DFT results

According to r2SCAN, cubic PtAg3 (#221) has a volume of 16.7 Å³/atom.
According to r2SCAN+D3(BJ), triclinic C16H11IO (#1) has a volume of 10.9 Å³/atom.
At the rev-vdW-DF2 level, Ta4MoSSe9 (R3m) shows a density of states within about 0.4 eV of the Fermi level of 0.533 states/eV per atom.
According to r2SCAN, tetragonal MgLaAgGa2 (#119) (in the unit cell of MgLaAgSi2) has a density of states within about 0.2 eV of the Fermi level of 0.402 states/eV per atom.